Simulation summary

r2SCAN+rVV10 predicts that GaInS3 (R3m) (remark: doubtful) has a hole mass (harmonic mean over directions) of 0.789 m_e. DFT (PBEsol) predicts that FHOSr (P6_3mc) (+1.5% shear strain between [1-100] and [11-20]) (remark: doubtful) has a hole mass (harmonic mean over directions) of 6.224 m_e. r2SCAN meta-GGA gives Pb7Se6Te (R3m) a hole mass (harmonic mean over directions) of 0.714 m_e. r2SCAN meta-GGA predicts that Cd3Pb2Se4Te (R3m) has a hole mass (harmonic mean over directions) of 0.350 m_e. DFT-LDA gives C2SiTi (P6_3mc) (-0.75% uniaxial strain along [11-20]) (remark: doubtful) a hole mass (harmonic mean over directions) of 1.496 m_e. DFT-LDA predicts that Ge4SSe2Te (Pm) has a hole mass (harmonic mean over directions) of 0.317 m_e. HLE16 predicts that AlGePS (P3m1) (on the lattice of AlPSiS) has a hole mass (harmonic mean over directions) of 0.845 m_e. r2SCAN meta-GGA gives BaO6SrZr2 (P4/mmm) (remark: doubtful) a hole mass (harmonic mean over directions) of 1.276 m_e.